Simulation summary

In5Ta5O4(CN2)F20 (space group P2), ISPIN = 1 | HSE06 | calculated smallest direct gap 3.73 eV | ρ 4.52 g/cm3
BaSr2Ca2Ge2N6 (space group C2/m) | HSE06 | calculated E_gap 3.1 eV